Computed values

r2SCAN+rVV10//rev-vdW-DF2 predicts that the reaction MoCp(CO)(NO)* → MoCp(NO)* + CO* on Mo(321) (remark: this method puts whole depositions too far uphill) has a ΔE of reaction with adsorbates at infinite separation of 0.09 eV.